Simulation summary

[PBEsol+DMFT] In1 Ni1 O3 in Pnma, orthorhombic: long-time d-shell moment in the paramagnet (maximum over sites) = 0.696 μ_B, highest instantaneous on-site magnetic moment of the d electrons = 1.394 μ_B, effective mass enhancement = 2.817
[PBEsol+DMFT] Nb2Cu3Al in P63/mmc: long-time d-shell moment in the paramagnet (maximum over sites) = 0.415 μ_B, highest instantaneous on-site magnetic moment of the d electrons = 1.805 μ_B
[PBEsol+DMFT] Al7 Fe5 La1 in C2, monoclinic, Pb(Al) (next to 7 Al, 6 Fe and 1 La), substituted fraction x = 1/14: long-time d-shell moment in the paramagnet (maximum over sites) = 1.685 μ_B, highest instantaneous on-site magnetic moment of the d electrons = 2.262 μ_B
[PBEsol+DMFT] Au1 Fe2 Pd3 in P4/mmm, tetragonal, (110) face, 3.9 Å slab: long-time d-shell moment in the paramagnet (maximum over sites) = 2.984 μ_B, highest instantaneous on-site magnetic moment of the d electrons = 3.065 μ_B